DFT results

Task: estimate the DFT-HSE06 result for γ-In2Se3 [P61, no. 169].
Answer: least vertical distance from the electrons' band to the next, near its edge, in HSE06, up to 5 eV 0.57 eV

Task: estimate the DFT-HSE06 result for orthorhombic IrAsS [Pca21, no. 29].
Answer: computed least direct gap 3.07 eV and computed band gap with spin-orbit coupling 2.19 eV

Q: What does DFT-r2SCAN give for tetragonal ZnS [P42/mnm, no. 136]?
A: The bulk modulus is 71 GPa.
Experimentally, ZnS (sphalerite, F-43m) has a bulk modulus of 77.1 GPa (298 K, adiabatic, from single-crystal constants).

Q: What does r2SCAN, with independent particles give for tetragonal PrBr2 [I4/mmm, no. 139]?
A: The film's extinction coefficient k at 193 nm is 1.42 and the film's refractive index n at 193 nm is 2.97.

Task: estimate the DFT-PBEsol result for Mg3Zr4N7 [Cmmm].
Answer: volume 11.3 Å³ per atom

Q: What does derived from AMSET without the carriers' screening of phonons (r2SCAN's bands fitted to HSE06's, with spin-orbit coupling), and from the phonons' Boltzmann equation (r2SCAN+rVV10) give for monoclinic Sr3SnI2 [C2/c, no. 15]?
A: The peak figure of merit with electrons at 900 K for the lattice scaled from 300 K is 1.78.

Task: estimate the strained cells' levels (r2SCAN, without spin-orbit coupling) result for NaZnSnSb [P212121] (temperature: 600, bands: hse06, carriers: holes, doping: 19).
Answer: holes' deformation potential 2.0 eV

Task: estimate the DFT-r2SCAN result for orthorhombic CaNi2CuZn2 [Cmmm, no. 65].
Answer: volume 14.9 Å³ per atom

Q: What does r2SCAN's bands fitted to HSE06's (with spin-orbit coupling) give for rhombohedral MgSb2I2 [R3m, no. 160] (temperature: 600, bands: hse06, carriers: electrons, doping: 19)?
A: The band gap of the bands used, in HSE06 with spin-orbit coupling is 1.34 eV.

Task: estimate the DFT-r2SCAN result for the (101) surface of Pb2LaCu3O7 [Pmmm] (remark: perhaps lowered by a distortion).
Answer: surface energy 0.51 J/m²

Q: What does DD-r2SCANH with spin-orbit coupling give for chalcopyrite ZnGeAs2?
A: The computed band gap is 0.86 eV.
Experiment gives it a band gap of 1.15 eV (chalcopyrite, at Γ).

Task: estimate the DFT-r2SCAN result for Ti2AlGe3 [Amm2].
Answer: shear modulus 88 GPa and Young's modulus 213 GPa